When an ordered alloy with Sb substituting for 1 of 16 Ge atoms in germanium (Fd-3m) (neutral Ge15Sb cell of symmetry R3m, in tension along [111], other stresses relaxed) is calculated with r²SCAN, the E_strain at tensile strain ε = 15% is 139.7 meV atom⁻¹, the E_strain at tensile strain ε = 17.5% is 181.8 meV atom⁻¹, the E_strain at tensile strain ε = 20% is 224.5 meV atom⁻¹ and the E_strain at tensile strain ε = 22.5% is 262.7 meV atom⁻¹. When the reaction Ru(cymene)(tmm)* → Ru(CH2C(CH)CH2)(cymene)* + H* on Ru(0001) precovered with 1.9 tmm per nm² (1.59 nm² cell, cymene: p-cymene, tmm: trimethylenemethane) is calculated with rev-vdW-DF2 (remark: the barrier may be too low, as DFT didn't follow the whole path), the length of the breaking C-H bond in the transition state is 1.49 Å, the abs(ν_imag) at the TS, rigid slab is 959 1/cm, the net Bader charge on the adsorbate in the activated complex is -0.27 e and the ZPE(TS) − ZPE(reactant state) is -0.25 eV. We ran harmonic transition-state theory on optB88-vdW//rev-vdW-DF2 on Mo(CH2CHCHCH2)2(ads) → Mo(CH2CHCHCH2)(CH2CHCCH2)(ads) + H(ads) on the Mo(110) surface (remark: the same calculation in rev-vdW-DF2 missed its lab check on barriers) and found that its decadic logarithm of the forward rate coefficient in s⁻¹ at 200 °C is 7.7, its decadic logarithm of the forward rate coefficient in s⁻¹ at 300 °C is 8.6, its decadic logarithm of the forward rate coefficient in s⁻¹ at 400 °C is 9.3 and its log10 of the reverse rate coefficient in s⁻¹ per surface site at 300 °C, for unit coverages of the reacting species is 5.7. We ran r²SCAN on an O atom (bonded to 3 Ga; 3.42 Å from the defect) at interstitial H (charge -1; as a hydroxyl; nearest metals Ga at 2.4 Å, Ga at 2.4 Å, Ga at 2.5 Å, Ga at 3.0 Å and Ga at 3.2 Å) in Ga2O3 (amorphous) (remark: not checked against measurements; a learned potential made the glass; metals trap two of the electrons; without the cell's charged background, about 0.2 eV higher per unit of positive charge; with the core hole its sign may differ) and found that its initial-state O 1s core-level shift (CLS) from the mean O binding energy in the defect-free film is -0.09 eV and its change in the atom's initial-state O 1s binding energy on introducing the defect is 0.10 eV.